## the reaction Ru(CH2CHCHCH2)(CO)3(g) + 1/3 (CH3)3CNH2(g) → Ru(s) + CH2CHCHCH2(g) + 5/6 CH3CCH(g) + 3/2 CO2(g) + 1/3 HCN(g)
ωB97M(2) with measured sublimation enthalpies results
remark: the same calculation in ωB97M-V missed its lab check
ΔHr at 298 K: 2.08 eV

## deposition of Mo(s) from MoF₅(g) and 5/3 NH₃(g), releasing 5/6 N₂(g) and 5 HF(g)
CCSD(T) with measured sublimation enthalpies results
ΔHr at 298 K: -0.29 eV